Calculated properties

* Be4 Br1 H7 (Pmn2$_1$, #31): DFT (r2SCAN) distance to the next valence band 0.00 eV
* Al1 O4 V1 (I$\bar{4}$, #82): DFT (r2SCAN) distance to the next valence band 0.00 eV
* O8 Pb3 Ra2 (C2/m, #12): DFT (r2SCAN) distance to the next valence band 0.19 eV
* Ag1 Li2 P1 S4 (Pmn2$_1$, #31): DFT (r2SCAN) distance to the next valence band 0.00 eV
* As4 Cs1 H3 O12 (P1, #1): DFT (r2SCAN) distance to the next valence band 0.07 eV
* Cs2Sn2Ge2O7 (P-3m1): DFT (r2SCAN) distance to the next valence band 0.70 eV
* Bi2 Ge2 O7 (C2/m, #12): DFT (r2SCAN) distance to the next valence band 1.07 eV
* Tl5LaSe4 (C2/m): r²SCAN+rVV10 distance to the next valence band 0.35 eV
* LiCaAlH6 (P-31c): DFT (r2SCAN) distance to the next valence band 0.72 eV
* C14H16N14Zn (C2/m): r²SCAN+rVV10 distance to the next valence band 0.02 eV
* C$_{22}$H$_{18}$N$_4$O$_4$ (P$\bar{1}$, #2): r²SCAN+rVV10 distance to the next valence band 0.26 eV
* As1 Mg1 P1 Sn1 (Cc, #9): r²SCAN+rVV10 distance to the next valence band 0.05 eV
* Bi1 Cl1 Cr1 O4 (C2/m, #12): DFT (r2SCAN) distance to the next valence band 0.25 eV
* As1 B1 Ba1 S4 (Pnma, #62): r²SCAN+rVV10 distance to the next valence band 0.00 eV
* Ca1 O6 Sn1 Y2 (R$\bar{3}$, #148): DFT (r2SCAN) distance to the next valence band 0.15 eV
* Ag1 F1 O4 Ru1 (C2/m, #12): DFT (r2SCAN) distance to the next valence band 0.44 eV
* C$_{16}$H$_{10}$AgF$_6$N$_4$O$_2$Sb (P$\bar{1}$, #2): r²SCAN+rVV10 distance to the next valence band 0.01 eV
* F6 Ga1 Ta1 (Fm$\bar{3}$m, #225): DFT (r2SCAN) distance to the next valence band 2.57 eV
* Ag1 Fr5 O2 Po1 (P4/mmm, #123): r²SCAN+rVV10 distance to the next valence band 0.00 eV
* Al2 Te3 (R3, #146): r²SCAN+rVV10 distance to the next valence band 0.00 eV
* Cl2 Cs4 O1 (C2/m, #12): r²SCAN+rVV10 distance to the next valence band 0.03 eV
* Ge2 Hg1 S4 (I4/m, #87): r²SCAN+rVV10 distance to the next valence band 0.77 eV
* demicheleite-(I) (BiSI) (Pnma, #62): r²SCAN+rVV10 distance to the next valence band 0.00 eV
* K1 O6 Sc1 Se2 (P6$_3$mc, #186): DFT (r2SCAN) distance to the next valence band 0.12 eV
* C$_6$H$_8$N$_{10}$O$_{10}$ (P$\bar{1}$, #2): r²SCAN+rVV10 distance to the next valence band 0.20 eV
* Br1 Cl1 H2 Rb4 (P2/m, #10): r²SCAN+rVV10 distance to the next valence band 0.14 eV
* Ba1 Br6 Rb2 Sr1 (P2$_1$/c, #14): r²SCAN+rVV10 distance to the next valence band 0.00 eV
* Ca1 Ga2 Te4 (I422, #97): r²SCAN+rVV10 distance to the next valence band 0.06 eV
* Ag1 K2 Pa1 Se4 (P2/m, #10): r²SCAN+rVV10 distance to the next valence band 0.22 eV
* calcium sulfate hemihydrate (Ca$_2$(SO$_4$)$_2$·H$_2$O) (C2, #5): DFT (r2SCAN) distance to the next valence band 0.00 eV
* Ru1 Se1 Te1 (P2$_1$/c, #14): DFT (r2SCAN) distance to the next valence band 0.25 eV
* O9 P3 Pr1 (C222$_1$, #20): DFT (r2SCAN) distance to the next valence band 0.00 eV